When a Cl atom (bonded to Hf, and to Mo of the surface; one of 3 alike) of intact adsorbed HfCl4 on Mo(110) (clean surface) (0.89 nm⁻² coverage) is calculated with r2SCAN ΔSCF on r2SCAN+rVV10 geometries (remark: its lab check passed, but had no case like this), the core-level Cl 2p3/2 binding energy (from the Fermi level, calibrated to one measured line) is 199.07 eV.
When a Cl atom (in C3H7Cl2Si; bonded to Si; accepting an H bond from O; one of 2 alike) of reacted Si(nPr)Cl3 (split into C3H7Cl2Si (on O) and Cl (on Si)) on dried a-SiO2 with strained, exposed Si atoms and 1.4 free OH groups per nm² (0.69 nm⁻² coverage) is calculated with r2SCAN ΔSCF on r2SCAN+rVV10 geometries (remark: its lab check passed, but had no case like this; one small patch, and a learned potential made the glass; the surface is metastable, as it has a lower form; other products may be lower), the core-level Cl 2p3/2 binding energy (from the vacuum level of the adsorbate-free surface, calibrated to one measured line) is 205.74 eV.
We ran r2SCAN ΔSCF on r2SCAN+rVV10 geometries on a Cl atom (bonded to 3 Ru of the surface) of the adsorbed product of the step MoCl5 → MoCl4* + Cl* on bare Ru(0001) (coverage 0.99 per nm²) (remark: its lab check passed, but had no case like this; the product may have lower forms) and found that its core-level Cl 2p3/2 binding energy (from the Fermi level, calibrated to one measured line) is 198.76 eV.
We ran r2SCAN ΔSCF on r2SCAN+rVV10 geometries on a Cl atom (bonded to Si, and to In of the surface) of intact adsorbed Si2Cl6 on amorphous InGaZnO4 surface with OH at an areal density of 6.9 nm⁻² (0.86 nm⁻² coverage) (remark: its lab check passed, but had no case like this; one small patch, and a learned potential made the glass; the surface is metastable, as it has a lower form; at best metastable, as a reacted form is lower; a bond of the surface opens) and found that its core-level Cl 2p3/2 binding energy (from the vacuum level of the adsorbate-free surface, calibrated to one measured line) is 204.68 eV.
When a Cl atom (bonded to Si of the surface) of reacted SiCl4 (split into Cl3Si (on Si) and Cl (on Si)) on bare Si(100) slab with p(2×2) dimer buckling (0.85 nm⁻² coverage) is calculated with PBEsol ΔSCF on r2SCAN+rVV10 geometries (remark: its lab check passed, but had no case like this; other products may be lower), the core-level Cl 2p3/2 binding energy (from the vacuum level of the adsorbate-free surface, calibrated to one measured line) is 203.93 eV.
We ran PBEsol ΔSCF on r2SCAN+rVV10 geometries on a Cl atom (bonded to Ta, and to Si of the surface) of intact adsorbed TaCl5 on clean (010)-oriented NiSi surface (Pnma convention, b shorter than a and c) (0.89 nm⁻² coverage) (remark: its lab check passed, but had no case like this; the thin slab distorts; the surface is metastable, as it has a lower form; at best metastable, as a reacted form is lower) and found that its core-level Cl 2p3/2 binding energy (from the Fermi level, calibrated to one measured line) is 199.43 eV.
We ran RPBE ΔSCF on r2SCAN+rVV10 geometries on a Cl atom (bonded to 3 Cu of the surface) of reacted Al2Cl6 (split into Al2Cl5 (on Cu) and Cl (on Cu)) on Cu(111) (clean surface) (1.14 nm⁻² coverage) (remark: its lab check passed, but had no case like this; other products may be lower) and found that its core-level Cl 2p3/2 binding energy (from the Fermi level, calibrated to one measured line) is 198.29 eV.
We ran HSE06 ΔSCF on r2SCAN+rVV10 geometries on a Cl atom (bonded to Zr, and to Hf of the surface; Cl-Zr 2.66 Å, Cl-surface Hf 2.68 Å) of intact adsorbed ZrCl4 on amorphous HfO2 with 6.7 OH per nm² (coverage 0.84 per nm²) (remark: its lab check passed, but had no case like this; one small patch, and a learned potential made the glass; a bond of the surface opens) and found that its core-level Cl 2p3/2 binding energy (from the vacuum level of the adsorbate-free surface, calibrated to one measured line) is 203.07 eV.
We ran PBEsol ΔSCF on r2SCAN+rVV10 geometries on a Cl atom (in Cl3Si; bonded to Si) of reacted SiCl4 (split into Cl3Si (on Si and Ti) and Cl (on Ti)) on clean C54-TiSi2(001) slab (0.64 nm⁻² coverage) (remark: its lab check passed, but had no case like this; the thin slab distorts; the surface is metastable, as it has a lower form; other products may be lower) and found that its core-level Cl 2p3/2 binding energy (from the Fermi level, calibrated to one measured line) is 199.93 eV.
We ran r2SCAN ΔSCF on r2SCAN+rVV10 geometries on a Cl atom (bonded to Si and Co of the surface) of reacted MoCl5 (split into Cl3Mo (on Co and Si), Cl (on Co and Si) and Cl (on Si)) on (111)-oriented CoSi2 with a bare surface ending in the atomic planes Si, Co, Si (0.91 nm⁻² coverage) (remark: its lab check passed, but had no case like this; other products may be lower) and found that its core-level Cl 2p3/2 binding energy (from the Fermi level, calibrated to one measured line) is 198.77 eV.
We ran PBEsol ΔSCF on r2SCAN+rVV10 geometries on a Cl atom (in Cl3Ti; bonded to Ti; Cl-Ti 2.22 Å) of reacted TiCl4 (split into Cl3Ti (on Al and O) and Cl (on Al)) on clean amorphous Al2O3 (0.90 nm⁻² coverage) (remark: its lab check passed, but had no case like this; one small patch, and a learned potential made the glass; other products may be lower) and found that its core-level Cl 2p3/2 binding energy (from the vacuum level of the adsorbate-free surface, calibrated to one measured line) is 204.85 eV.
We ran PBEsol ΔSCF on r2SCAN+rVV10 geometries on a Cl atom (no bond to the surface; accepting 5 H bonds from N) of reacted HCl (split into Cl (with no bond to the surface) and H (on N)) on (0001) face of beta-Si3N4 bearing 6.0 NH2 and 6.0 NH species per square nanometre (0.67 nm⁻² coverage) (remark: its lab check passed, but had no case like this; other products may be lower) and found that its core-level Cl 2p3/2 binding energy (from the vacuum level of the adsorbate-free surface, calibrated to one measured line) is 201.48 eV.
We ran RPBE ΔSCF on r2SCAN+rVV10 geometries on a Cl atom (in AlCl2; bonded to Al) of the adsorbed product of the step AlCl3 → AlCl2* + Cl* on Rh(111) (clean surface) (1.01 nm⁻² coverage) (remark: its lab check passed, but had no case like this; the product may have lower forms) and found that its core-level Cl 2p3/2 binding energy (from the Fermi level, calibrated to one measured line) is 198.38 eV.
We ran RPBE ΔSCF on r2SCAN+rVV10 geometries on a Cl atom (bonded to 3 Co of the surface) of reacted MoO2Cl2 (split into ClMoO2 (on Co) and Cl (on Co)) on Co(0001) (clean surface) (1.19 nm⁻² coverage) (remark: its lab check passed, but had no case like this; other products may be lower) and found that its core-level Cl 2p3/2 binding energy (from the Fermi level, calibrated to one measured line) is 198.63 eV.
When a Cl atom (no bond to the surface; accepting 3 H bonds from N) of reacted HCl (split into Cl (with no bond to the surface) and H (on N)) on AlN(0001), with NH2 on three in four of the top Al atoms and NH3 on the rest (coverage 1.00 per nm²) is calculated with PBEsol ΔSCF on r2SCAN+rVV10 geometries (remark: its lab check passed, but had no case like this; the slab has an unscreened polarization field; the slab's own field lowers the top's lines by roughly 0.55 eV against the substrate's; other products may be lower), the core-level Cl 2p3/2 binding energy (from the vacuum level of the adsorbate-free surface, calibrated to one measured line) is 200.92 eV.
When a Cl atom (bonded to Ga of the surface) of the adsorbed product of the step HfCl4 → HfCl3* + Cl* on bare GaN(10-10) (coverage 1.01 per nm²) is calculated with PBEsol ΔSCF on r2SCAN+rVV10 geometries (remark: its lab check passed, but had no case like this; the product may have lower forms), the core-level Cl 2p3/2 binding energy (from the vacuum level of the adsorbate-free surface, calibrated to one measured line) is 203.15 eV.
When a Cl atom (bonded to 3 Ir of the surface) of reacted SiHCl3 (split into Cl2Si (on Ir), H (on Ir) and Cl (on Ir)) on Ir(111) (clean surface) (0.98 nm⁻² coverage) is calculated with RPBE ΔSCF on r2SCAN+rVV10 geometries (remark: its lab check passed, but had no case like this; other products may be lower), the core-level Cl 2p3/2 binding energy (from the Fermi level, calibrated to one measured line) is 198.86 eV.
We ran r2SCAN ΔSCF on r2SCAN+rVV10 geometries on a Cl atom (in Cl3Si; bonded to Si, and to Zr of the surface; one of 2 alike) of reacted SiCl4 (split into Cl3Si (on O and Zr) and Cl (on Zr)) on bare monoclinic-phase ZrO2 (-111) substrate (0.75 nm⁻² coverage) (remark: its lab check passed, but had no case like this; other products may be lower) and found that its core-level Cl 2p3/2 binding energy (from the vacuum level of the adsorbate-free surface, calibrated to one measured line) is 205.60 eV.
When a Cl atom (bonded to 3 Pt of the surface) of the adsorbed product of the step MoO2Cl2 → MoO2Cl* + Cl* on bare Pt(111) (coverage 0.94 per nm²) is calculated with RPBE ΔSCF on r2SCAN+rVV10 geometries (remark: its lab check passed, but had no case like this; the program warned about the relaxation's electronic state; the product may have lower forms), the core-level Cl 2p3/2 binding energy (from the Fermi level, calibrated to one measured line) is 198.49 eV.
When a Cl atom (in Cl2MoO2; bonded to Mo) of reacted MoO2Cl2 (split into ClMo (on Al), 2 × O (on Al) and Cl (on Al)) on Al(111) (clean surface) (0.91 nm⁻² coverage) is calculated with RPBE ΔSCF on r2SCAN+rVV10 geometries (remark: its lab check passed, but had no case like this; other products may be lower), the core-level Cl 2p3/2 binding energy (from the Fermi level, calibrated to one measured line) is 198.26 eV.
When a Cl atom (bonded to Ti of the surface) of the adsorbed product of the step MoCl5 → MoCl4* + Cl* on bare TiN(100) (coverage 0.86 per nm²) is calculated with r2SCAN ΔSCF on r2SCAN+rVV10 geometries (remark: its lab check passed, but had no case like this; the product may have lower forms), the core-level Cl 2p3/2 binding energy (from the Fermi level, calibrated to one measured line) is 197.86 eV.
When a Cl atom (bonded to Al; accepting 2 H bonds from O) of intact adsorbed AlMe2Cl on OH-terminated MgO(111) with a bridging OH density of 13.1 nm⁻² (1.09 nm⁻² coverage) is calculated with PBEsol ΔSCF on r2SCAN+rVV10 geometries (remark: its lab check passed, but had no case like this), the core-level Cl 2p3/2 binding energy (from the vacuum level of the adsorbate-free surface, calibrated to one measured line) is 201.85 eV.
When a Cl atom (bonded to Al and 2 Ni of the surface) of reacted GaCl3 (split into Cl2Ga (on Al and Ni) and Cl (on Al and Ni)) on bare NiAl (110) substrate (1.08 nm⁻² coverage) is calculated with r2SCAN ΔSCF on r2SCAN+rVV10 geometries (remark: its lab check passed, but had no case like this; other products may be lower), the core-level Cl 2p3/2 binding energy (from the Fermi level, calibrated to one measured line) is 198.90 eV.
We ran PBEsol ΔSCF on r2SCAN+rVV10 geometries on a Cl atom (bonded to 3 W of the surface; one of 3 alike) of reacted SiCl4 (split into ClSi (on W) and 3 × Cl (on W)) on bare W(110) (coverage 0.88 per nm²) (remark: its lab check passed, but had no case like this; other products may be lower) and found that its core-level Cl 2p3/2 binding energy (from the Fermi level, calibrated to one measured line) is 199.62 eV.